At the PBEsol level, a (11-20) slab of GeHgS in P3m1, trigonal (7.1 Å slab) shows a specific surface energy of 0.24 J/m^2.

At the MACE-MPA-0 (machine-learned potential) level, a (100) slab of IrNdSi3 in I4mm, tetragonal (6.3 Å slab) shows a specific surface energy of 1.25 J/m^2.